Sn3Se2Te (P-3m1, trigonal), under biaxial strain of +1.5% in the (0001) plane by rSCAN → E(ε) − E(0) 2.948 meV atom⁻¹, average in-plane stress (tensile positive) 1.096 GPa
TiVSi4 (Amm2, orthorhombic), under biaxial strain of -1.2% in the (010) plane by PBEsol → distance from silicon to the furthest atom in its first coordination sphere 3.035 Å, perpendicular strain ε⊥ along the (010) normal 0.977 %
ordered VW0.5Mo0.5Te4 (P-6m2, hexagonal) by rev-vdW-DF2 → net magnetic moment μ 0.14 μB/atom
LiCd (P-6m2, hexagonal) by PBE → volume 19.9 A^3/atom